RPBE + transition-state theory with r²SCAN vibrations run on Ni adatom on Ni/Si-terminated fluorite NiSi2(331), ideal cut, lowest-energy termination (remark: the same calculation in r2SCAN missed its lab check on pure metals' adatoms; which defect holds an off-stoichiometry is unsure; a lower path may exist; this ideal face wouldn't be stable in equilibrium) finished: log10 surface mass diffusivity δD [cm³/s], stoichiometric crystal, [-110] direction, 100 °C = -38.8, log10 surface mass diffusivity δD [cm³/s], stoichiometric crystal, [-110] direction, 300 °C = -28.3, log10 surface mass diffusivity δD [cm³/s], stoichiometric crystal, [-110] direction, 400 °C = -25.5
r²SCAN+rVV10 run on Ru(0001) surface carrying 4.0 adsorbed chlorine atoms per nm², with no termination before adsorption, reaction Cl(g) → Cl(surface), 0.76 nm² cell (remark: this method missed its lab check) finished: ΔEr averaged over coverage from 0 to this value = -4.14 eV
HSE06-D3(BJ)//r²SCAN+rVV10 run on amorphous Ta2O5 surface with an OH density of 4.7 nm⁻², reaction O-H* + Mo(NtBu)2(NMe2)2 → O-Mo(NtBu)(NHtBu)(NMe2)2* (Mo(NtBu)2(NMe2)2 = bis(tert-butylimido)bis(dimethylamido)molybdenum), 1.27 nm² cell (remark: r2SCAN+rVV10 missed its lab check on barriers; crowded by its periodic images; one patch of a glass that a learned potential made; the slab has a lower form) finished: transition-state energy relative to the separated reactants = -1.36 eV
DD-PBE0 run on hydrogen interstitial defect in amorphous In-Ga-Zn oxide of metal composition In:Ga:Zn = 1:1:4, mean over sites (remark: a learned potential made the glass; not checked against measurements; leaves out levels buried in the valence band, so may be too shallow; some of its traps are shallow in r2SCAN, and may ionise in a larger cell) finished: filled Kohn-Sham defect level relative to the conduction band minimum (charge -1, as a hydroxyl beside two trapped electrons) = -1.67 eV